First-principles data

According to r²SCAN+rVV10, C54-type TiSi2(001), clean and reconstructed, after I adsorption at 7.7 nm⁻² (1.57 nm² supercell) (remark: a rebuilt layer, which a real surface needn't reach; from a provisional projection) has a mean pre-modification ICOHP of the unbroken back bonds to Si for a lifted surface Ti atom that binds 4 added I of -2.27 eV and a bond-averaged ICOHP after modification between a lifted surface Ti bound to 4 added I and the Si neighbours to which it is still back-bonded of -1.81 eV.
At the r²SCAN+rVV10 level, an otherwise bare NiSi(010) slab (Pnma, with b the smallest lattice parameter) carrying 7.1 S adatoms per nm² (1.13 nm² supercell) (remark: a rebuilt layer, which a real surface needn't reach; from a provisional projection; the starting surface has a lower form) shows an initial-state average ICOHP of the back bonds to Si left unbroken, for surface Ni that gains 1 added S neighbors of -2.10 eV and a ⟨ICOHP⟩ of intact Ni–Si backbonds, after modification, surface Ni with 1 added S of -1.98 eV.
At the r²SCAN+rVV10 level, 4H-SiC(000-1) (top C atoms each bonded to one H) after replacing 3.1 H/nm² with Cl (0.98 nm² supercell) (remark: from a provisional projection; on the hexagonally stacked one of this polytype's two terraces) shows an initial-state average ICOHP of the back bonds to Si left unbroken, for surface C that gains 1 added Cl neighbors of -7.27 eV and a ⟨ICOHP⟩ of intact C–Si backbonds, after modification, surface C with 1 added Cl of -7.15 eV.